crystal; system; method; length of the new O-Ge bond in the product [Å]; length of the new H-Sn bond in the product [Å]
clean Ge(001)-2×1; "reaction H2O(g) → OH* + H* (dissociative adsorption; OH goes to the Ge atom and H to the Sn atom) at the two atoms of one dimer (bare Ge and bare Sn), 2.56 nm² cell"; r²SCAN+rVV10; 1.80; 1.72